Simulation summary

crystal; symmetry; functional; result
LiTaO2; P63/mmc, No. 194; r²SCAN; atomic volume 9.7 Å³/atom
AgHg2InS4; I-42m, No. 121; r²SCAN; K_0 59 GPa
Ta2Sn; I4/mmm; r²SCAN; "ρ 14.03 g/cm3; ΔE vs. competing phases 41 meV atom⁻¹; cohesive energy 6.43 eV atom⁻¹; N(E_F) 0.37 per eV per atom"
cristobalite-like GeSe2; I-42d, No. 122; the study of doping limits (r2SCAN+rVV10, against HSE06's band edges); p-type pinning level E_pin − E_VBM -0.23 eV